Computed values

Sr2SnGe2 (P4/mbm)
functional: DFT-r2SCAN
cell parameter a: 7.655 Å
cell parameter along the c axis: 4.739 Å

AuAg2In (P-3m1), (11-20) surface, 9.1 Å film
functional: DFT-PBEsol
near-Fermi-level density of states (DOS, window half-width ≈ 0.2 eV): 0.316 states/eV per atom

AuAlS2 (P4_2/m), neutral vacancy on the aluminum sublattice (VAl), pure-element reservoirs, 32-atom supercell
functional: DFT-PBEsol
E_form: 5.50 eV

BaNi2Ga2(100) surface (I4/mmm), thickness t = 10.4 Å
functional: MS0
near-Fermi-level density of states (DOS, window half-width ≈ 0.2 eV): 0.639 states/eV per atom

MgAu5Ag2 (C2/m)
functional: DFT-r2SCAN
near-Fermi-level density of states (DOS, window half-width ≈ 0.4 eV): 0.272 states/eV per atom

infinite-layer SrCuO2 (P4/mmm)
functional: PBEsol+DMFT
largest persistent d-electron local moment in the paramagnet: 0.163 Bohr magnetons
largest instantaneous d-shell magnetic moment: 0.748 Bohr magnetons

Ti5Ni3Pd3Al (Imm2)
functional: DFT-r2SCAN
near-Fermi-level density of states (DOS, window half-width ≈ 0.4 eV): 1.038 states/eV per atom
ΔH_mix relative to Ti5Ni6Al (Immm) and Ti5Pd6Al (Immm): 36.31 meV per atom

Ba2Mg4GaSn3 (C222)
functional: optB88-vdW
near-Fermi-level density of states (DOS, window half-width ≈ 0.4 eV): 0.361 states/eV per atom

Zr2NbSe6, arsenic dopant on a selenium site (AsSe) (next to 1 Nb and 2 Zr) in a sheet, 1 in every 18 substituted
functional: DFT-r2SCAN
substitutional energy: 1.33 eV

Sc2HfIr9 (P4/mmm), Pt substituting for Ir (site 1 of 4), 1 in 18
functional: DFT-PBEsol
near-Fermi-level density of states (DOS, window half-width ≈ 0.4 eV): 0.869 states/eV per atom

Pb4SnS5(110) surface (I4/m), thickness t = 19.7 Å
functional: DFT-HSE06
⟨dNN⟩: 2.760 Å
film thickness measured between the outermost atomic centers: 18.41 Å
min. internuclear distance: 2.575 Å

Pt2Cu3Zn3 (Pmmm), neutral vacancy on the zinc sublattice (VZn) (site 2 of 3), supercell size: 32 atoms
functional: DFT-PBEsol
near-Fermi-level density of states (DOS, window half-width ≈ 0.4 eV): 0.272 states/eV per atom

Fe13Ge3 (Pm-3m)
functional: DFT-PBEsol
E_form: -0.12 eV atom⁻¹

monoclinic SrB2F8 (C2/m), zinc at the boron position, sublattice concentration 1/8
functional: DFT-PBEsol
total magnetic moment per cell: 1 Bohr magnetons
max. atomic spin moment ms: 0.182 Bohr magnetons

InAl3P2Sb2 (Cm)
functional: DFT-r2SCAN
bulk modulus B0: 65 GPa

SnZn2HgS4 (P-42m)
functional: HISS+SOC
remark: doubtful: the cell and its end members may not have kept one structure
ΔH_mix relative to SnHg3S4 (P-43m) and SnZn3S4 (P-43m): -6.231 meV per atom

spinel ZnGa2O4 (Fd-3m), bismuth dopant on a zinc site (BiZn), 1 in every 4 substituted
functional: DFT (LDA)
remark: doubtful: it includes the strain energy of another functional's geometry
substitutional energy: 4.55 eV

Cu3VS2Te2 (Cmm2)
functional: DFT-r2SCAN
average volume per atom: 22.5 Å³/atom

ScFe2Pt9 (P4/mmm)
functional: PET-OMat-S (machine-learned potential)
remark: not the ground state
E_form: -0.48 eV atom⁻¹

MgAgSn (F-43m)
functional: DFT-r2SCAN
near-Fermi-level density of states (DOS, window half-width ≈ 0.2 eV): 0.346 states/eV per atom
⟨vF⟩: 10.21 10⁵ m/s

Cu3AgO4 (Pmmm)
functional: DFT-PBEsol
near-Fermi-level density of states (DOS, window half-width ≈ 0.4 eV): 0.535 states/eV per atom
Hill-averaged shear modulus GH: 18.88 GPa
VRH Young's modulus: 54.29 GPa
Poisson's ratio (Voigt–Reuss–Hill average): 0.438
polycrystalline longitudinal elastic wave velocity vl: 5.114 km/s
speed of sound (shear waves, polycrystal): 1.698 km/s

Ru5Pt2(010) surface (Immm), thickness t = 9.5 Å
functional: DFT-r2SCAN
⟨dNN⟩: 2.610 Å
film thickness measured between the outermost atomic centers: 7.604 Å
min. internuclear distance: 2.541 Å

NbAu2 (P6/mmm), rhenium dopant on a gold site (ReAu), x_Re = 8.33%
functional: DFT-HSE06
near-Fermi-level density of states (DOS, window half-width ≈ 0.4 eV): 0.410 states/eV per atom

V2Rh9Al (P4/mmm)
functional: HISS
near-Fermi-level density of states (DOS, window half-width ≈ 0.4 eV): 0.454 states/eV per atom

4H hexagonal Ag, substitutional bismuth (BiAg) (site 1 of 2), 1 in every 48 substituted
functional: DFT-HSE06
remark: doubtful: it includes the strain energy of another functional's geometry
substitutional energy: 0.20 eV

TiGa2(001) surface (I4_1/amd), thickness t = 12.1 Å
functional: DFT-r2SCAN
near-Fermi-level density of states (DOS, window half-width ≈ 0.2 eV): 0.388 states/eV per atom

SiC (Amm2)
functional: DFT-r2SCAN
E_form: 0.13 eV atom⁻¹
experimental value: SiC (phase not stated): formation enthalpy -65.3 kJ/mol (298 K)

MoPt (P4/mmm)
functional: MACE-MPA-0 (machine-learned potential)
average volume per atom: 15.4 Å³/atom

YCuAs2 (C2/m), neutral interstitial copper (Cu_i), supercell size: 32 atoms
functional: DFT-HSE06
near-Fermi-level density of states (DOS, window half-width ≈ 0.4 eV): 0.126 states/eV per atom

Hf3RuPd2 (P4/mmm), (110) surface, 4.5 Å film
functional: DFT (LDA)
work function φ: 3.65 eV

TiTe (I4_1md), neutral vacancy on the tellurium sublattice (VTe), supercell size: 36 atoms
functional: r2SCAN+SOC
computed energy of the lowest unoccupied state relative to the highest occupied state: 0.000 eV

Zn3Mo2O9 (P21/m), Ir substituting for Zn (site 2 of 3), 1 in 6
functional: optPBE-vdW
remark: doubtful
computed maximum gap around the Fermi energy: 0.856 eV